low-density amorphous InGaZnO4 (4.75 g/cm³), In atom (neighbours O at 2.10, 2.17, 2.19 and 2.20 Å; H at 1.75 Å; nearest metal Ga at 2.95 Å; 1.75 Å from the defect) at interstitial H (charge -1; as H on metal; nearest metals In at 1.7 Å, Ga at 2.8 Å, Ga at 3.5 Å and Zn at 3.7 Å) by HSE06 ΔSCF on r²SCAN geometries (remark: not checked against measurements; a learned potential made the glass; usually not the lowest form at this charge; without the cell's charged background, about 0.2 eV higher per unit of positive charge) -> core-electron binding energy shift ΔCEBE of In 3d from the In mean in the defect-free film -0.68 eV
isolated Ru adatom on Cu(111) with 25% Ir in the top layer by GGA-PBEsol (remark: the same calculation in r2SCAN+rVV10 missed its lab check on metal adatoms; the added element's arrangement is assumed) -> Eb of the adatom relative to the free atom (negative = bound) -4.649 eV
InAs (space group F-43m), As-site Sn at the (111) ISF, q = -1 by HSE06 on r²SCAN geometries (VASP) (remark: not checked against measurements; uncertain by about 0.005 eV from the potential step across the fault) -> dopant segregation energy at the site closest to the fault plane, taken from the side of the polar fault with the lower dopant energy, negative values meaning segregation is favored 0.019 eV, dopant segregation energy at the most favorable site near the fault, taken from the side of the polar fault with the lower dopant energy, negative values meaning segregation is favored 0.005 eV
otherwise hydrogen-passivated Si0.5Ge0.5(001)-2×1 surface, gain peak (mostly the symmetric Si-H stretch of SiH3 bonded to Si) in the infrared difference spectrum (after less before, reacting groups only, field normal to the surface, 20 cm-1 line width) of the step Si2H6(g) → SiH3* + SiH3* (at the two atoms of one dimer (bare Si and bare Si)), in-plane cell area of 2.5 nm² by r²SCAN+rVV10 (remark: the product may have lower forms) -> harmonic vibrational wavenumber ν̃ 2197 cm^-1
aqueous cleavage of the Si-Si bond of SiH(OH)-SiH2 in the ring SiH(OH)(SiH2)4 (a cluster model of amorphous silicon) by OH⁻, 3 more waters included explicitly, 1 mol dm⁻³ etchant, proceeds directly with no adduct by PBE0-D3(BJ)/SMD//B3LYP-D4 (remark: this method missed its lab check) -> ΔG of the reactant complex vs. separated reactants (25 °C) -15.7 kJ mol⁻¹, ΔG(TS1) vs. separated reactants (Si-O forms, Si-Si breaks, H transfer, 25 °C) 62.3 kJ mol⁻¹, free energy at 25 °C of the bond-cleaved intermediate with a new group on the centre, relative to the isolated reactants -21.9 kJ mol⁻¹, relative free energy of the second transition structure (H transfer) at 25 °C, with the sum of the isolated reactants set to zero -14.0 kJ mol⁻¹, relative free energy of the product complex (PC) at 25 °C, with the sum of the isolated reactants set to zero -91.5 kJ mol⁻¹
HfO2 (polar orthorhombic, Pca2_1) co-doped with La on 6.25% and Sc on 6.25% of cation sites, with charge-compensating vacancies on 3.12% of the O sublattice, fully relaxed Hf28La2Sc2O62 supercell, one special quasi-random structure by GGA-PBEsol -> one third of the trace of the static dielectric tensor at fixed strain 23.4, κ along the long axis a (static, fixed strain) 21.1, clamped static relative permittivity along b 24.0, static k value along the polar c axis at fixed strain 25.0
an isolated pair of neutral V and Xe atoms, lowest electronic state found, spin-unrestricted by scalar-relativistic r²SCAN -> Nα − Nβ at R = 0.3 Å 1, Nα − Nβ at R = 0.35 Å 1, Nα − Nβ at R = 0.4 Å 3, Nα − Nβ at R = 0.45 Å 3, Nα − Nβ at R = 0.5 Å 3, Nα − Nβ at R = 0.6 Å 3
In-Ga-Zn oxide (amorphous, 4:2:3 metal atomic ratio), O atom (bonded to 2 In, 1 Ga and 1 Zn; 3.27 Å from the defect) at interstitial H (charge +1; as a hydroxyl; nearest metals Zn at 2.3 Å, Zn at 2.6 Å, Zn at 2.7 Å, In at 2.8 Å and In at 2.8 Å) by HSE06 on r²SCAN geometries (remark: such values missed their lab check; a learned potential made the glass) -> ¹⁷O quadrupolar coupling constant C_Q 2.78 MHz
an extra Al atom in amorphous ZrO2, charge +3, Fermi level at mid-gap, mean over cells' lowest sites by HSE06 on r²SCAN geometries (remark: not checked against measurements; a learned potential made the glass) -> solution energy relative to a free Al atom -8.34 eV
gas-phase reaction WO2Br2 + H2 → WO2HBr + HBr by transition-state theory on r²SCAN-D4//PBE0-D3(BJ) (remark: not checked against measurements) -> common logarithm of the pseudo-unimolecular rate constant in s⁻¹ at 200 °C with the co-reactant at 100 Pa -11.5, common logarithm of the pseudo-unimolecular rate constant in s⁻¹ at 300 °C with the co-reactant at 100 Pa -8.8, common logarithm of the pseudo-unimolecular rate constant in s⁻¹ at 400 °C with the co-reactant at 100 Pa -6.9
NH2NH/Mo(110) by rev-vdW-DF2 -> d_min(N–Mo), adsorbate N to surface Mo 2.16 Å, d(N–H) in the adsorbate 1.03 Å, d(N–N) in the adsorbate 1.46 Å
Pb2ZrTiO6 (space group R3m), hafnium on the zirconium site by r²SCAN (remark: this charge state isn't settled) -> Bader charge on Hf for defect charge state q = +4 2.67 e, Bader charge on Hf for defect charge state q = 0 2.67 e
gas-phase ion-pair formation e⁻ + Te(tBu)F → Te(tBu)⁺ + F⁻ + e⁻ by ωB97M-V//ωB97X-D3(BJ) (remark: not checked against measurements) -> Eth (thermochemical, 0 K) 8.25 eV
F⁻-mediated aqueous-phase reaction of H2O with the silicon cluster model SiH(SiH3)2-SiH3 that breaks the Si–Si bond, plus 3 explicit H2O, etchant conc. 1 M, proceeding associatively by ωB97M-V/C-PCM//B3LYP-D4 (remark: this method missed its lab check) -> relative free energy of the product complex (PC) at 25 °C, with the sum of the isolated reactants set to zero -26.9 kJ mol⁻¹
the gas-phase dissociative electron attachment e⁻ + MoCp → Mo⁻ + Cp by B2GP-PLYP-D3(BJ)//ωB97X-D3(BJ) (remark: not checked against measurements) -> Eth (thermochemical, 0 K) 1.92 eV
one N atom replacing one O atom in a-In2O3, at an O site with original In–O bond lengths of 2.12, 2.15, 2.17 and 2.47 Å by HISS (remark: a learned potential made the glass; not checked against measurements, and a related check on crystals missed; a single hole may be bound too weakly; one site in one model; includes a lasting rearrangement of the glass) -> transition level ε(+1/0) measured down from the CBM 0.44 eV, transition level ε(+1/0) measured from the VBM 2.52 eV
In-Ga-Zn oxide (amorphous, 5:1:6 metal atomic ratio), O atom (bonded to 3 In and 1 Zn; 3.88 Å from the defect) at interstitial H (charge -1; as a hydroxyl; nearest metals Zn at 2.4 Å, Zn at 2.5 Å, In at 2.7 Å, Zn at 2.9 Å and Zn at 3.3 Å) by HSE06 on r²SCAN geometries (remark: such values missed their lab check; a learned potential made the glass; it may ionize in a larger cell; metals trap two of the electrons, and in HSE06 such forms are almost never as stable as charge +1; the sign means little, as η is near 1) -> ¹⁷O quadrupolar coupling constant C_Q 3.45 MHz
a-InZnO (In:Zn = 2:1), O atom (bonded to 4 In; 3.95 Å from the defect) at interstitial H (charge +1; as a hydroxyl; nearest metals Zn at 2.3 Å, In at 2.6 Å, In at 2.7 Å, In at 2.8 Å and In at 2.8 Å) by r²SCAN (remark: not checked against measurements; a learned potential made the glass; without the cell's charged background, about 0.2 eV higher per unit of positive charge; with the core hole its sign may differ) -> O 1s binding energy shift in the initial-state approximation, relative to the O mean in the pristine film 0.34 eV, O 1s binding energy shift in the initial-state approximation, relative to the same atom without the defect 0.23 eV
substitutional fluorine impurity (F_O) in an amorphous oxide of In and Zn in the atomic ratio 5:1, fluoride-type F with bonds of 1.97 Å to Zn and of 2.21 and 2.53 Å to In, defect in the +1 state by r²SCAN (remark: a learned potential made the glass) -> wavenumber of the highest harmonic normal mode of the defect in a frozen host 388 cm^-1, net charge on that F (Bader partitioning) -0.80 e
gaseous Mo(CO)4(PH3), name: tetracarbonyl(phosphine)molybdenum by ωB97M-V//ωB97X-D3(BJ) -> C 2p character of the excess-electron orbital in the relaxed anion 38 %, Mo 4d character of the excess-electron orbital in the relaxed anion 22 %, O 2p character of the excess-electron orbital in the relaxed anion 15 %, Mo 5s character of the excess-electron orbital in the relaxed anion 5 %, added-electron orbital character not attributable to occupied free-atom shells (geometry-optimized anion) 8 %, RMS radius of the excess-electron orbital in the relaxed anion 2.2 Å
H_i near the a-ZrO2/a-Al2O3 interface, on the a-Al2O3 side, 0.6 Å from interface 1, bonds: 1 O at charge +1, 2 Zr at charge -1 by HSE (remark: one site in one model) -> total spin magnetisation in charge state +1 0.00 μ_B, H–O bond length, the shortest bond of the H atom, in charge state +1 0.964 Å, IAO charge of the H atom, charge state +1 0.38 e
NbRuB (space group Pmma), r2SCAN-relaxed structure, b < c < a by PBEsol + Boltzmann transport with a constant mean free path (remark: the same calculation in r2SCAN missed its lab check; a component's sign depends on the scattering that is assumed; so anisotropic that a polycrystal's value can lie far from the mean) -> ordinary Hall coefficient R0 at 295 K in a weak field parallel to a (negative for electron-like carriers) -0.226 ×10⁻¹⁰ m³/C, ordinary low-field Hall coefficient RH for B ∥ b at 295 K (negative for electrons) -10.1 ×10⁻¹⁰ m³/C, ordinary Hall resistivity per unit field ρH/B at 295 K for weak B along c (negative for electron-like conduction) -2.92 ×10⁻¹⁰ m³/C, orientationally averaged weak-field ordinary Hall coefficient at 295 K -4.40 ×10⁻¹⁰ m³/C
decomposition of adsorbed HCl to adsorbed atomic Cl and H on silicon-terminated PtSi(011) (b < a < c axis convention) by r²SCAN+rVV10//rev-vdW-DF2 (remark: not checked against measurements) -> energy change of the surface reaction, each species adsorbed on its own -2.29 eV
gaseous Zn(NHMe)⁻, singlet, anion of: (methylamido)zinc by ωB97X-D3(BJ) -> zero point energy (ZPE) 1.379 eV, lowest vibrational frequency in the harmonic approximation 31 cm^-1, highest vibrational frequency in the harmonic approximation 3526 cm^-1
gaseous ZrI, name: zirconium monoiodide by r²SCAN-D4//ωB97X-D3(BJ) (remark: the doublet is spin-contaminated, so the true gap may differ much; a ground state's spin is unsure) -> ΔE_elec (doublet − quartet) 0.29 eV
C15 Laves phase BaPd2 (space group Fd-3m), relaxed using the r2SCAN functional by r²SCAN -> vF (Fermi-surface average) 4.60 ×10⁵ m/s
3C-SiC (space group F-43m), interstitial H, 3C polytype, charge 0, spin 1/2, about Cs symmetry, nucleus: C with 4 Si at 1.89 Å, 5.11 Å from the atom with the most spin by r²SCAN on HSE06 geometries (remark: this charge is never the stable one; the cell is far too small for this state) -> ∫(ρ↑ − ρ↓) dV over the atom's Voronoi cell 0.003 electrons
In-Ga-Zn oxide (amorphous, 3:2:1 metal atomic ratio), O atom (bonded to 3 In and 1 Ga at 1.81 to 2.61 Å), melt-quench model no. 1, without defects by r²SCAN (remark: such values missed their lab check; a learned potential made the glass) -> ¹⁷O quadrupolar coupling constant C_Q -3.08 MHz, asymmetry parameter of the nuclear quadrupole interaction 0.65
electron-impact ion-pair formation from gas-phase Ti(SH)2 yielding Ti(SH)⁺ and SH⁻ by CCSD(T)//ωB97X-D3(BJ) (remark: not checked against measurements) -> Eth (thermochemical, 0 K) 8.31 eV
H-doped SnO2 (P42/mnm, 1.56% of O sites substituted, 8.6×10²⁰ cm⁻³), periodic array of neutral dopants, at the undoped r2SCAN lattice, site symmetry mm2 by r²SCAN (remark: not checked against measurements) -> interatomic distance from H averaged over its first nearest neighbors (1NN) 2.136 Å, distance from H to its closest neighboring atom 2.129 Å, length of the longest bond between hydrogen and its nearest neighbours 2.139 Å, H off-centering distance 0.00 Å, mean NN distance dNN of the replaced atom (undoped host) 2.064 Å
amorphous Ta2O5 with 4.7 OH per nm², reaction O-H* + RuCpEt(CO)2 → O-Ru(C5H5)(CO)2* + C2H6 (RuCpEt(CO)2 = dicarbonyl(cyclopentadienyl)(ethyl)ruthenium), 1.27 nm² cell by rev-vdW-DF2//r²SCAN+rVV10 (remark: not checked against measurements; one patch of a glass that a learned potential made; the slab has a lower form) -> adsorbed-product state energy with respect to the isolated reactants -1.32 eV, reaction energy to the fully separated products, referenced to the separated reactants -1.11 eV, ΔE_rxn (separated reactants → separated products, surface annealed) -1.23 eV, product desorption energy 0.21 eV
amorphous In-Ga-Zn oxide (In:Ga:Zn = 2:1:1), O atom (bonded to 1 In, 2 Ga and 1 Zn; 3.73 Å from the defect) at interstitial H (charge +1; as a hydroxyl; nearest metals Zn at 2.2 Å, Ga at 2.4 Å, Zn at 2.4 Å, In at 2.6 Å and In at 2.8 Å) by r²SCAN (remark: such values missed their lab check; a learned potential made the glass) -> ¹⁷O quadrupolar coupling constant C_Q 3.77 MHz, asymmetry parameter of the nuclear quadrupole interaction 0.80